Calculated properties

Task: estimate the r²SCAN+rVV10 result for C₄H₁₂CaO₁₀ [P1̄, No. 2].
Answer: calculated smallest direct gap 4.94 eV